As2SeTe2 (C2/m) by PBE+D3(BJ) -> formation enthalpy 0.0 eV atom⁻¹
Co3Pd (Imm2), spins ferromagnetic by DFT (LDA) (remark: doubtful: it includes the strain energy of another functional's geometry) -> formation enthalpy 0.1 eV atom⁻¹
ordered Mg0.5Zn0.5O (P3m1), P3m1 ordering, 17% unlike pairs by SevenNet-l3i5 (machine-learned potential) -> formation enthalpy -2.0 eV atom⁻¹
MoCo2 (Fd-3m) by DFT-PBE (remark: doubtful) -> formation enthalpy 0.0 eV atom⁻¹
ordered Si0.5Ge0.3Sn0.2 (R3m) by DFT (LDA) -> formation enthalpy 0.1 eV atom⁻¹
LiTlSnP2 (P-4m2) by MACE-MPA-0 (machine-learned potential) -> formation enthalpy -0.1 eV atom⁻¹
PtAuCu2Zn4 (Pmmm) by RPBE (remark: doubtful: it includes the strain energy of another functional's geometry) -> formation enthalpy -0.2 eV atom⁻¹
BaPd2PAs (P4mm) by r²SCAN+rVV10 (remark: doubtful: it includes the strain energy of another functional's geometry) -> formation enthalpy -0.9 eV atom⁻¹
W2SO9 (P4/mmm) by DFT-PBE -> formation enthalpy -1.3 eV atom⁻¹
CsNaSnF6 (P3m1) by DFT-PBEsol -> formation enthalpy -2.7 eV atom⁻¹
Mn2TaSi2 (Pbcm) by DFT-PBE -> formation enthalpy -0.5 eV atom⁻¹
α-Ta5Si3 by DFT-PBE -> formation enthalpy -0.6 eV atom⁻¹; vs measured: formation enthalpy = -334.7 kJ/mol (tetragonal, 298 K)
Mn3Sb (Pm-3m) by DFT-PBE -> formation enthalpy 0.1 eV atom⁻¹
AgScPBr (R3m) by MACE-MPA-0 (machine-learned potential) -> formation enthalpy -1.0 eV atom⁻¹
PtCuIn (F-43m) by MACE-MPA-0 (machine-learned potential) -> formation enthalpy -0.1 eV atom⁻¹
Ta3MoC4 (Pm-3m) by DFT-PBE -> formation enthalpy -0.5 eV atom⁻¹